Computed values

We ran ωB97X-D3(BJ) on the TS for gas-phase protolytic ligand exchange between ZrF4 and CH3CH(CH3)OH forming Zr(CH3CH(CH3)O)F3 with release of HF (on the singlet potential energy surface) and found that its r_Zr–F (breaking bond) is 2.29 angstrom, its Mayer bond index of the breaking Zr···F bond is 0.35, its r_H–O (breaking bond) is 1.32 angstrom, its Mayer bond index of the breaking H···O bond is 0.31, its distance between the Zr and O atoms of the bond being made is 2.04 angstrom and its Mayer bond order (MBO) of the Zr–O bond being formed is 0.66.
We ran ωB97X-D3(BJ) on the gas-phase ZrF4 + GeH4 ligand-exchange product complex before dissociation into ZrHF3 and GeH3F (spin-zero state) and found that its Zr-F bond length (bond that breaks during the reaction) is 2.30 angstrom, its Mayer bond order of the reaction's scissile Zr–F bond is 0.22, its Ge-H bond length (bond that breaks during the reaction) is 4.01 angstrom, its Mayer bond order of the reaction's scissile Ge–H bond is 0.00, its Zr–H distance (bond formed in the reaction) is 1.85 angstrom and its Mayer bond index of the Zr-H bond that the reaction creates is 0.97.